Computed values

According to r²SCAN, Tb9Sb5O5 in No. 85 has a reflectance (450 nm) of 37 %, a reflectance (550 nm) of 35 %, a reflectance (633 nm) of 32 % and a reflectance (650 nm) of 31 %.